D019 Ti3In (P63/mmc), Ti-site Sn, 1 in 18 by PBEsol → density of states N(E) averaged over approximately E_F ± 0.4 eV 1.214 states/eV per atom
Zr2ZnN (R-3m), Zr-site Sn, 1 in 14 by HSE12s → density of states N(E) averaged over approximately E_F ± 0.4 eV 0.376 states/eV per atom
Hf3InN (Cmcm) by r2SCAN → density of states N(E) averaged over approximately E_F ± 0.4 eV 0.464 states/eV per atom
Mn2CoPd2Ni3 (Pmm2), neutral Mn vacancy (next to 2 Co, 4 Ni and 6 Pd), 32-atom cell by PBEsol → density of states N(E) averaged over approximately E_F ± 0.4 eV 1.286 states/eV per atom, DOS spin polarization near E_F 0.07 %, cell spin magnetic moment 36.94 Bohr magnetons, largest local spin magnetic moment μ_spin 3.435 Bohr magnetons
Hf4Mn2FeCo5 (C2/m) by HISS → density of states N(E) averaged over approximately E_F ± 0.4 eV 0.328 states/eV per atom, DOS spin polarization near E_F 15.76 %, largest local spin magnetic moment μ_spin 3.469 Bohr magnetons
MgLaAu4Zn2 (R-3m), Mg-site Li, 1 in 4 by PBEsol → density of states N(E) averaged over approximately E_F ± 0.4 eV 0.420 states/eV per atom
MnFeIr2Co2Ga2 (P-4m2), Mn-site Cu, 1 in 4 by PBEsol → density of states N(E) averaged over approximately E_F ± 0.4 eV 0.560 states/eV per atom, DOS spin polarization near E_F 8.99 %, largest local spin magnetic moment μ_spin 3.092 Bohr magnetons
Mg3Pd4Sb (R-3m), Sb-site Bi, 1 in 4 by BEEF-vdW → density of states N(E) averaged over approximately E_F ± 0.4 eV 0.313 states/eV per atom
SrPdAu4 (P-6m2) by optB88-vdW (remark: doubtful) → density of states N(E) averaged over approximately E_F ± 0.4 eV 0.264 states/eV per atom
Fe11Co5 (P4/mmm), neutral Fe vacancy (site 3 of 4), 32-atom cell by PBEsol → density of states N(E) averaged over approximately E_F ± 0.4 eV 0.693 states/eV per atom, DOS spin polarization near E_F -13.93 %, cell spin magnetic moment 70.81 Bohr magnetons, largest local spin magnetic moment μ_spin 2.747 Bohr magnetons
CaRuB (P4/nmm) by MVS → density of states N(E) averaged over approximately E_F ± 0.4 eV 0.527 states/eV per atom
V6PtIn (Pm-3) by PBEsol → density of states N(E) averaged over approximately E_F ± 0.4 eV 1.242 states/eV per atom
Ca9Ag18CdGa17 (I4mm) by r2SCAN+SOC → density of states N(E) averaged over approximately E_F ± 0.4 eV 0.465 states/eV per atom
Pd5HgAs (P4/mmm), Pd-site Cu (12-fold site), 1 in 20 by PBEsol → density of states N(E) averaged over approximately E_F ± 0.4 eV 0.370 states/eV per atom
CuAgRhI6 (R3) by LDA → density of states N(E) averaged over approximately E_F ± 0.4 eV 0.782 states/eV per atom
TiNiP (Pnma), Ni-site Al, 1 in 8 by SOGGA11 → density of states N(E) averaged over approximately E_F ± 0.4 eV 0.627 states/eV per atom
Mg5Y (R32), neutral C interstitial, 24-atom cell by MGGAC → density of states N(E) averaged over approximately E_F ± 0.4 eV 0.453 states/eV per atom
CaTi2O4 (Cmcm), Ca-site Mg, 1 in 6 by HSE06 → density of states N(E) averaged over approximately E_F ± 0.4 eV 0.039 states/eV per atom
Ca2AgGa3Al4 (P-4m2), neutral interstitial Al, 30-atom cell by HISS → density of states N(E) averaged over approximately E_F ± 0.4 eV 0.188 states/eV per atom
Pd5PtCu4 (P2/m) by MS1 → density of states N(E) averaged over approximately E_F ± 0.4 eV 0.830 states/eV per atom
CrPd14Ga (P4/mmm) by HSE06 → density of states N(E) averaged over approximately E_F ± 0.4 eV 0.583 states/eV per atom, DOS spin polarization near E_F 48.04 %, largest local spin magnetic moment μ_spin 3.664 Bohr magnetons
BaZn3Al4 (P4/mmm), Al-site Pb, 1 in 16 by PBEsol → density of states N(E) averaged over approximately E_F ± 0.4 eV 0.338 states/eV per atom
TiTe3 (P-1) by r2SCAN+D3(BJ) → density of states N(E) averaged over approximately E_F ± 0.4 eV 0.338 states/eV per atom
W7Mo (Im-3m), neutral W-on-Mo antisite, 32-atom cell by HSE06 → density of states N(E) averaged over approximately E_F ± 0.4 eV 0.331 states/eV per atom
Ta2N (P-31m), Cd substituting for Ta, 1 in 18 by r2SCAN+rVV10 → density of states N(E) averaged over approximately E_F ± 0.4 eV 0.318 states/eV per atom
TaSnS3Se (P3m1), S-site Cl (site 2 of 3), 1 in 12 by rVV10 → density of states N(E) averaged over approximately E_F ± 0.4 eV 0.476 states/eV per atom
CrCo7 (P-6m2), neutral Co vacancy (site 2 of 3), 24-atom cell by PBEsol (remark: doubtful) → density of states N(E) averaged over approximately E_F ± 0.4 eV 1.131 states/eV per atom, DOS spin polarization near E_F -29.24 %, cell spin magnetic moment 19.29 Bohr magnetons, largest local spin magnetic moment μ_spin 1.630 Bohr magnetons
1T-niobium ditelluride (P-3m1) by r2SCAN+D3(BJ) → density of states N(E) averaged over approximately E_F ± 0.4 eV 0.576 states/eV per atom
indium bismuthide (P4/nmm), In-site Lu, 25% Lu by HSE06 (remark: doubtful: it relaxed to a cell whose proportions differ from the given one's by over 8%) → density of states N(E) averaged over approximately E_F ± 0.4 eV 0.291 states/eV per atom
Y8As3Te4S (R-3m), Te-site Cl (site 2 of 2), 25% Cl by TM → density of states N(E) averaged over approximately E_F ± 0.4 eV 0.408 states/eV per atom
Nb3Cr (Fm-3m), neutral Cr vacancy, 32-atom cell by TM → density of states N(E) averaged over approximately E_F ± 0.4 eV 1.239 states/eV per atom
Ru3OsP2O10 (C2/m) by N12 → density of states N(E) averaged over approximately E_F ± 0.4 eV 0.216 states/eV per atom